[PET-OMat-S (machine-learned potential)] SnGe₂ in P6̄m2, no. 187, neutral Ge antisite on the Sn site (next to 3 Ge and 1 Sn), Sn-rich limit, 36-atom supercell: energy of formation = -0.11 eV
[BLYP] ordered Sn₁.₅Si₁.₅N₄ in P6̄, no. 174, neutral N vacancy (next to 1 Si), pure-element reservoirs, 28-atom supercell (remark: doubtful: it includes the strain energy of another functional's geometry): energy of formation = 0.84 eV